Calculated properties

formula, space group, case, theory, remark, result
Hf(NMe2)4* on bare Ir(111), -, "molecular adsorption, coverage 0.98 nm⁻²", r2SCAN+rVV10, -, shortest Hf-Ir bond length between adsorbate and surface 2.85 Å; shortest N-Ir bond length between adsorbate and surface 2.12 Å; largest change in Hf–N bond distance upon adsorption 0.310 Å; largest change in C–N bond distance upon adsorption 0.022 Å
amorphous InGaZnO₄ (a-InGaZnO₄), -, "O atom (bonded to 2 In and 1 Zn; 3.89 Å from the defect) at interstitial H (charge +1; as a hydroxyl; nearest metals Zn at 2.2 Å, Zn at 2.4 Å, In at 2.5 Å, Ga at 2.7 Å and Ga at 2.8 Å)", HSE06 on r2SCAN geometries, such values missed their lab check; a learned potential made the glass, nuclear quadrupole coupling constant C_Q of ¹⁷O 5.78 MHz
cubic NTi, Fm-3m, "type A step edge (close-packed, square-microfaceted) on the nitrogen-terminated (111) face, unreconstructed single-layer step, vicinal (113) surface, terrace width 4.3 Å, most stable edge termination in PBEsol at mid-range chemical potentials, lowest-coordinated atom 3-fold N, deficit of 0.33 N atoms per period relative to bulk plus terraces", RPBE on rescaled PBEsol geometries, such dipoles came out smaller than the few measured ones, step dipole per period along the edge (positive values lower the work function) 0.998 D
gas-phase PF₃⁺ formation via e⁻ + Ru(CO)₂(PF₃) → Ru(CO)₂ + PF₃⁺ + 2e⁻, -, -, PBE0-D3(BJ)//ωB97X-D3(BJ), not checked against measurements, thermodynamic threshold energy at 0 K 12.82 eV
SiMe2(NMe2)2 adsorbed on bare monoclinic HfO2(-111), -, "coverage 0.76 per nm², reacted: split into SiC4H12N (on Hf and O) and C2H6N (on Hf), 1 Si-N bond opened", RPBE-D3//r2SCAN+rVV10, not checked against measurements; other products may be lower, reactive adsorption energy from the gas (negative if exothermic) -2.23 eV
interstitial C near the interface of SiO₂ on the polar faces of 4H-SiC, -, "6.1 Å into the 4H-SiC from interface 2, the C face, (000-1), of 4H-SiC against SiO2, bonded to 1 C + 2 Si at charge +2, bonded to 4 Si at charge -2", DFT-HSE06, one site in one model; a lower state of another sort isn't counted; the defect moves or rebonds away from this site; this method missed its lab check, -1/-2 trap level above the valence band edge of amorphous SiO₂ 5.14 eV; trap level (-1/-2) below EC of a-SiO₂ 2.33 eV
amorphous indium gallium zinc oxide with an atomic ratio of In:Ga:Zn = 2:1:2, -, pristine structure, HSE06 ΔSCF on r2SCAN geometries, such values missed their lab check; a learned potential made the glass, "change in the mean binding-energy difference O 1s less In 3d (relative to crystalline In2O3, highest of 4 quenched samples) 0.09 eV; 1σ variation of the shift in mean ΔBE(O 1s − In 3d) across 4 quenched models 0.07 eV; change in the mean binding-energy difference O 1s less Zn 2p (relative to crystalline ZnO, mean over 4 quenched samples) -0.39 eV; change in the mean binding-energy difference O 1s less Zn 2p (relative to crystalline ZnO, lowest of 4 quenched samples) -0.46 eV; change in the mean binding-energy difference O 1s less Zn 2p (relative to crystalline ZnO, highest of 4 quenched samples) -0.31 eV; 1σ variation of the shift in mean ΔBE(O 1s − Zn 2p) across 4 quenched models 0.07 eV"
SiH2I2 adsorbed on Si-terminated ZrSi2(021) (axes c < a < b), -, -, RPBE//rev-vdW-DF2, "the same calculation in rev-vdW-DF2 missed its lab check; some starts fell apart, so it may be short-lived", "E_ads (negative if bound) 0.38 eV; reaction energy to form it from the gases HI, SiH₄ and H₂ -0.84 eV"